Calculated properties

With r2SCAN meta-GGA, we obtain for TaMoRu₃Rh₃ (space group P6̄m2) a ρab (phonon-limited, 300 K) of 17.20 μΩ·cm, a phonon-limited electrical resistivity ρc at 300 K of 21.61 μΩ·cm, an electron-phonon coupling parameter of 0.400 and a 300 K electron mean free path of 6.967 nm.
With r2SCAN+D4, we obtain for K₂Mg₂PBi (space group P4mm) an atomic volume of 28.9 A^3/atom.
With r2SCAN meta-GGA, we obtain for TiNbMoRu (space group F4̄3m) a calculated density of 9.007 g/cc, an average nearest-neighbor distance of 2.725 angstrom, a cell parameter a of 6.292 angstrom and an average distance from the Ru site to its 8 nearest neighbors of 2.725 angstrom.
With SCAN, we obtain for MoAl (space group P6₃/mmc) an electronic DOS in a window of about ±0.2 eV centered on the Fermi energy of 0.595 states/eV per atom and an average band velocity magnitude at EF of 6.444 10⁵ m/s.
Calculations on LiMg₂AlO₄ (space group I4̄2m) with r2SCAN meta-GGA yield a CBM effective mass of 0.41 m0.
Calculations on CdRh₂In (space group Fm3̄m) with r2SCAN meta-GGA (remark: without LO-TO splitting) yield a highest-frequency Γ mode without LO–TO splitting of 189 cm-1.
With r2SCAN meta-GGA, we obtain for ZrZn₂ (space group P6̄2m) (remark: doubtful) an electrical resistivity at 300 K of 90.0 μΩ·cm.
With MACE-MPA-0 (machine-learned potential), we obtain for NbNi₃Al₄ (space group Pm) a Hill shear modulus of 63.16 GPa, an E_VRH of 166.2 GPa, a Poisson's ratio (Voigt–Reuss–Hill average) of 0.316, a longitudinal sound speed in the polycrystalline material of 6.374 km/s, a S-wave velocity of the polycrystalline material of 3.309 km/s and a θD from the mean sound velocity of 462.4 K.
Calculations on Ti₄MoAl₃ (space group I4/mmm) with HISS yield an electronic DOS in a window of about ±0.2 eV centered on the Fermi energy of 0.540 states/eV per atom.
Calculations on BAl₂As₃ (space group P3m1) with r2SCAN meta-GGA yield a ΔHf of -0.25 eV per atom.
With PET-MAD-S 1.6+D3(BJ) (machine-learned potential), we obtain for Li3TlI4 (space group Cmmm) an atomic volume of 30.4 A^3/atom.
Calculations on Ti3V (space group Cmcm) with WC yield an electronic DOS in a window of about ±0.2 eV centered on the Fermi energy of 1.234 states/eV per atom.
With HSE06 hybrid DFT, we obtain for Y₂Sc₂Se₃S (space group Pm) (ε_biax = -3% in the (001) plane) an electronic DOS in a window of about ±0.2 eV centered on the Fermi energy of 0.166 states/eV per atom, a strain energy per atom of 18.46 meV atom⁻¹ and an average in-plane stress (σxx + σyy)/2 (tensile > 0) of -4.749 GPa.
Calculations on Ba₂ZrFeO₆ (space group Fm3̄m) with r2SCAN meta-GGA (remark: without LO-TO splitting) yield a highest-frequency Γ mode without LO–TO splitting of 717 cm-1.
With vdW-DF-C09, we obtain for BaPbCdO₂Br₂ (space group Cm) a ΔHf of -1.99 eV per atom.
With r2SCAN meta-GGA, we obtain for ZrCuSn (space group P6̄m2) (cell parameters taken from ZrCuGa) a ρab (phonon-limited, 300 K) of 129.0 μΩ·cm, a phonon-limited electrical resistivity ρc at 300 K of 137.9 μΩ·cm, an electron-phonon coupling parameter of 0.906 and a 300 K electron mean free path of 3.140 nm.